dipalladium silicide [P-62m], Si excess of 0.2 at.% / RPBE + dilute-defect thermodynamics (remark: the same calculation in r2SCAN missed its lab check on diffusion in compounds; a lower path may exist; may not be converged with the cell's size; the crystal distorts easily, so it may depend on the cell) / Q_eff ⊥ c (300 °C, Pd antisite-vacancy pair, formation + migration): 5.48 eV